DFT results

According to HSE06, MgBeSi2As4 (I-4) has a magnetization M of 0.00 μB per atom.
At the r2SCAN level, Dy6Ni2Ga (Immm) (remark: 4f moments left out) shows a magnetization M of 0.00 μB per atom.
At the r2SCAN+rVV10 level, Sc3Mg2Zr (P4/mmm) shows a magnetization M of 0.00 μB per atom.
At the r2SCAN level, BiPt2Te3 (P-3m1) shows a magnetization M of 0.00 μB per atom.
According to r2SCAN, epsilon-NiIn (P6/mmm) has a magnetization M of 0.00 μB per atom.
According to r2SCAN, inverse spinel magnesium indium oxide (P4122) has a magnetization M of 0.00 μB per atom.
According to r2SCAN+rVV10, Cs3Te2Se2 (P-1) has a magnetization M of 0.00 μB per atom.
At the r2SCAN level, TiVInC (P-3m1) (remark: the magnetic order is undecided) shows a magnetization M of 0.07 μB per atom.
At the r2SCAN level, Sc3Ni2Si3 (Cmcm) shows a magnetization M of 0.00 μB per atom.
According to r2SCAN+rVV10, CdAlAsSe (Pmm2) has a magnetization M of 0.00 μB per atom.
According to optB86b-vdW, Y2InSi2 (P4/mbm) has a magnetization M of 0.00 μB per atom.
At the r2SCAN level, Ta2MoB2 (P4/mbm) shows a magnetization M of 0.00 μB per atom.
According to r2SCAN, Ta2VC3 (C2/m) has a magnetization M of 0.00 μB per atom.
According to r2SCAN, AgCuAl2Se4 (I-42m) has a magnetization M of 0.00 μB per atom.
According to r2SCAN+rVV10, Na2AgP (Cmcm) has a magnetization M of 0.00 μB per atom.
At the r2SCAN level, AgGaGeO4 (R3c) shows a magnetization M of 0.00 μB per atom.
At the r2SCAN+rVV10 level, PbSe2 (R-3m) shows a magnetization M of 0.00 μB per atom.
According to r2SCAN, Sb2AsS2 (C2/m) has a magnetization M of 0.00 μB per atom.
According to r2SCAN+rVV10, LiMn3I8 (R-3m) has a magnetization M of 1.17 μB per atom.
According to r2SCAN, Ba3O (P63/mcm) has a magnetization M of 0.29 μB per atom.
At the HSE06+D3 level, As2S3 (arsenic(III) sulfide) (Pnma) shows a magnetization M of 0.00 μB per atom.
At the r2SCAN level, In6IrO12 (R-3) shows a magnetization M of 0.00 μB per atom.
At the r2SCAN level, Ta2Fe3Be (R-3m) shows a magnetization M of 0.00 μB per atom.
At the r2SCANh level, LaMoO4 (P21/c) shows a magnetization M of 0.00 μB per atom.
At the r2SCAN level, Sr2Pt4ZnSi3 (P-4m2) shows a magnetization M of 0.00 μB per atom.
At the r2SCAN+rVV10 level, Ac2SnTe (I41/amd) shows a magnetization M of 0.00 μB per atom.
At the r2SCAN level, K2ZnGeTe4 (I-42m) shows a magnetization M of 0.00 μB per atom.
At the r2SCAN level, La2AlTe (C2/m) shows a magnetization M of 0.10 μB per atom.
According to HSE06, SrZn2N2 (P-3m1) has a magnetization M of 0.00 μB per atom.
According to r2SCAN, Zr4ZnGa3 (Imm2) has a magnetization M of 0.00 μB per atom.
According to r2SCAN, Ni2ZrGe (P63/mmc) (remark: the magnetic order is undecided) has a magnetization M of 0.07 μB per atom.
According to r2SCAN+rVV10, Tl2SnSb2S6 (P-3) has a magnetization M of 0.00 μB per atom.